{"formula": "Mg2FeH6", "sg": "Fm-3m", "xc": "GW (G0W0 from PBE)", "calculated band gap [eV]": 2.95}
{"formula": "Cs4OBrI", "sg": "I4mm", "xc": "DFT (r2SCAN)", "remark": "without LO-TO splitting", "highest zone-center phonon frequency [cm⁻¹]": 206}
{"formula": "ScNb2Ru3", "sg": "P4/mmm", "xc": "DFT-LDA", "remark": "doubtful", "density of states within about 0.2 eV of the Fermi level [states/eV per atom]": 0.728}
{"formula": "LiBS2", "sg": "I-42d", "xc": "hybrid DFT (HSE06)", "volume [Å³ per atom]": 14.6}
{"formula": "NiB4", "sg": "R-3m", "case": "ε_biax = +1% in the (0001) plane", "xc": "DFT (PBEsol)", "volume [Å³ per atom]": 7.3}
{"formula": "Ga4NP2Sb", "sg": "Pmm2", "xc": "DFT-LDA", "calculated band gap [eV]": 0.00}
{"formula": "BaRh2Sn", "sg": "R-3m", "xc": "MACE-MPA-0 (machine-learned potential)", "remark": "without LO-TO splitting", "highest zone-center phonon frequency [cm⁻¹]": 178}
{"formula": "SrPdO3", "sg": "P6_322", "xc": "SG4", "elastic Debye temperature [K]": 376.4}
{"formula": "Au7Zn", "sg": "Fm-3m", "xc": "PET-OMAD-S (machine-learned potential)", "formation energy [eV per atom]": -0.07}
{"formula": "Y2ScInN4", "sg": "P4mm", "xc": "PBEsol on HSE06 bands with spin–orbit coupling", "remark": "doubtful", "electron mobility at 300 K (mean over directions) [cm²/(V s)]": 184.8, "electron mobility at 300 K (in the basal plane) [cm²/(V s)]": 276.6, "electron mobility at 300 K (along c) [cm²/(V s)]": 1.219, "electron mobility at 300 K (in the strained plane, on average) [cm²/(V s)]": 276.6, "electron mobility at 300 K (normal to the strained plane) [cm²/(V s)]": 1.219, "hole mobility at 300 K (along c) [cm²/(V s)]": 20.34}
{"formula": "TaB", "sg": "Cmcm", "case": "+1.5% uniaxial strain along [001]", "xc": "CHGNet 0.3.0 (machine-learned potential)", "lowest optical phonon at the zone centre (negative if imaginary) [cm⁻¹]": 96.23}
{"formula": "CsSnGaF6", "sg": "P1", "case": "uniaxial strain ε = -3.6% along [001]", "xc": "DFT (r2SCAN)", "remark": "doubtful", "calculated smallest direct gap [eV]": 5.331}
{"formula": "Au9InSb2", "sg": "P-3m1", "xc": "DFT (PBEsol)", "lowest optical phonon at the zone centre (negative if imaginary) [cm⁻¹]": 27.15}
{"formula": "Al5PAs4", "sg": "I-4m2", "xc": "GFN1-xTB (tight binding)", "volume [Å³ per atom]": 21.6}
{"formula": "CuIn5S4Se4", "sg": "P-42m", "xc": "DFT (PBEsol)", "volume [Å³ per atom]": 25.7}
{"formula": "MgGeP2", "sg": "I-42d", "case": "ε_biax = -2% in the (100) plane", "xc": "r2SCAN+D3(BJ)-ATM", "volume [Å³ per atom]": 21.3}